First-principles data

freestanding (010)-oriented HfO₂ thin film 6 cation layers thick, cut from the ferroelectric orthorhombic Pca2_1 phase, polar axis c, with 3 H2O taken up on each face per 26 Å² cell
functional: one-shot HSE06 on r²SCAN+rVV10 orbitals and geometries
remark: not checked against measurements; some molecules are loosely bound and turn easily; sensitive to the arrangement of H
shift in bulk-based ionization potential from the bare-slab value (averaged over both surfaces): -1.42 eV

freestanding (010)-oriented ZrO₂ thin film 6 cation layers thick, cut from the ferroelectric orthorhombic Pca2_1 phase, polar axis c, with 1 H2O taken up on each face per 27 Å² cell
functional: one-shot HSE06 on r²SCAN+rVV10 orbitals and geometries
remark: not checked against measurements; sensitive to the arrangement of H
shift in bulk-based ionization potential from the bare-slab value (averaged over both surfaces): -0.74 eV